Computed values

P, two-dimensional (2D) nanosheet
functional: SevenNet-l3i5 (machine-learned potential)
lowest ω_opt(Γ) (< 0 if imaginary): 139.1 1/cm

HfZrSe4 [C2/m]
functional: PET-OMat-S+D3(BJ) (machine-learned potential)
lowest ω_opt(Γ) (< 0 if imaginary): 63.07 1/cm